DFT results

According to LAK + defect scattering theory, interstitial N next to a vacancy of Si in Pt2Si in I4/mmm (in a hole beside the vacant site) (remark: not checked against measurements) has a direction-averaged residual resistivity per atomic percent in the dilute limit of 25.7 μΩ cm per at.%. At the RPBE + defect scattering theory level, an interstitial oxygen atom neighboring the vacancy in cubic elemental tantalum in Im-3m shows a residual resistivity per atomic percent in the dilute limit of 8.02 μΩ cm per at.%. At the LAK + defect scattering theory level, an interstitial nitrogen atom neighboring a vacancy on the ruthenium sublattice in orthorhombic Ru2Si in Pnma (vacancy at the Ru 4c site, NN shell Si at 2.45 Å) (remark: not checked against measurements) shows a direction-averaged residual resistivity per atomic percent in the dilute limit of 53.3 μΩ cm per at.%. At the RPBE + defect scattering theory level, In on Si's site near Si on Co's site in CoSi2 in Fm-3m (remark: not checked against measurements) shows a residual resistivity per atomic percent in the dilute limit of 8.47 μΩ cm per at.%. At the LAK + defect scattering theory level, an interstitial nitrogen atom neighboring a vacancy on the aluminum sublattice in hexagonal Al5W in P6_322 (vacancy on the 2b Al site, in a hole beside the vacant site) (remark: not checked against measurements; only the initial slope, as a whole at.% may add far less; probably only metastable against splitting into two defects) shows a direction-averaged residual resistivity per atomic percent in the dilute limit of 37.8 μΩ cm per at.%. At the PBEsol + defect scattering theory level, interstitial C next to a vacancy of Cu in CuAl2 in I4/mcm (remark: not checked against measurements) shows a direction-averaged residual resistivity per atomic percent in the dilute limit of 11.2 μΩ cm per at.%.